Simulation summary

r²SCAN gives monoclinic RhMg2Si2 (C2/m, monoclinic) a formation energy of -0.50 eV per atom.

r2SCAN+DMFT at 600 K with a fixed double counting, paramagnetic predicts that trigonal Fe5Ge (P-3m1, trigonal) (double counting: fixed, kelvin: 600) has a paramagnet's gap by DMFT of 0.0 eV, a paramagnet's largest lasting local moment along one axis by DMFT of 2.32 μB and a largest instantaneous local moment along one axis by DMFT of 2.61 μB.

the study of a defect (r2SCAN+rVV10, along one configuration coordinate) predicts that B on Ge's site in β-GeS2 (P21/c) has a width of the defect's emission band at half its height, at 300 K of 0.51 eV and a defect's Huang-Rhys factor of 19.9.

r²SCAN gives LaPdTl (P-62m) a formation energy of -0.75 eV per atom.

RPBE gives the (131) orthorhombic GaMn5 surface (Cmmm, orthorhombic) (slab: large) (remark: relaxed again to a c axis 7% shorter than its try's) an adsorption energy of C by RPBE of 1.65 eV, an adsorption energy of O by RPBE of -1.14 eV and an adsorption energy of C less that of O by RPBE of 2.79 eV.

r²SCAN predicts that TbPt2CuGa2 (Cmmm) has a shear modulus of 52 GPa and a Young's modulus of 141 GPa.

r²SCAN gives monoclinic CoHf2Si2 (C2/m, monoclinic) a volume of 15.4 Å³ per atom.

r²SCAN predicts that orthorhombic Pd2Ca3AsP2 (Cmcm, orthorhombic) has a bulk modulus of 72 GPa.